DFT results

Crystal; Space group; System; Theory; Result
Al2TeSe; R3m; -; PET-OMat-S+D3(BJ) (machine-learned potential); "elastic constant C44 8.13 GPa; Hill-averaged Poisson ratio 0.251"
GST124 (GeSb2Te4); -; 2D sheet; HSE06; ionization potential (IP) 5.1 eV
Heusler MnNi2Sb; Fm-3m; -; LDA; "electronic DOS in a window of about ±0.4 eV centered on the Fermi energy 0.596 states/eV per atom; spin polarization P close to the Fermi level -14.74 %; max. atomic spin moment ms 3.239 μB"
potassium hexahydridoplatinate (K2PtH6); Fm-3m; +1.2% (110) biaxial strain; PET-OMat-S (machine-learned potential); V/N 16 Å3/atom